{"compound": "molybdenum gold carbide Mo2AuC", "space_group": "R3m, #160", "method": "HSE06", "remark": "without LO-TO splitting", "highest Γ-point phonon frequency [cm^-1]": 647}
{"compound": "Sn3S2Se4", "space_group": "P3m1, #156", "system": "[0001] axis strained uniaxially by +1%", "method": "SevenNet-l3i5+D3(BJ) (machine-learned potential)", "strain energy [meV per atom]": 0.165, "stress along the uniaxial loading direction (positive for tension) [GPa]": 0.210}
{"compound": "KRbMg2Sb2", "space_group": "P4mm", "method": "r2SCAN", "ω_max(Γ) of the simulation cell [cm^-1]": 271.1}
{"compound": "AlHgAsSe", "space_group": "R3m, #160", "method": "GW (G0W0 from HSE06)", "calculated band gap [eV]": 1.33}
{"compound": "strontium copper oxide SrCu2O3", "space_group": "Cmmm, #65", "system": "P = 5 GPa", "method": "HSE06", "calculated band gap [eV]": 0.00}
{"compound": "Ti-Pd-Ir-Au compound TiPdIrAu", "space_group": "I-4m2, #119", "system": "lattice parameters set to TiPdNiAu values", "method": "r2SCAN", "intrinsic resistivity at 300 K [μΩ·cm]": 14.1}
{"compound": "Pd3CuNi2In6", "space_group": "R-3", "method": "r2SCAN", "average DOS within approximately ±0.4 eV of the Fermi level [states/eV per atom]": 0.407}
{"compound": "W-Zn compound WZn7", "space_group": "Fm-3m, #225", "method": "LDA", "volume per atom [A^3/atom]": 13.2}
{"compound": "HfCaGeO5", "space_group": "C2/c, #15", "system": "under biaxial strain of +1% in the (001) plane", "method": "r2SCAN", "a [Å]": 6.897, "lattice parameter b [Å]": 9.195, "cell length c [Å]": 7.424, "ρ_calc [g/cc]": 5.736, "mean distance to the closest neighbouring atom [Å]": 1.882, "shortest Ca–X distance (X in the first shell) [Å]": 2.244}
{"compound": "Mg5PdZn", "space_group": "P4/mmm", "method": "rev-vdW-DF2", "ΔEf [eV per atom]": -0.22}
{"compound": "CaIn2O4", "space_group": "P21/m", "method": "r2SCAN", "volume per atom [A^3/atom]": 14.1}
{"compound": "CaLi2OTe", "space_group": "P4/mmm, #123", "method": "MS-PBEl", "calculated minimum direct energy gap [eV]": 2.440}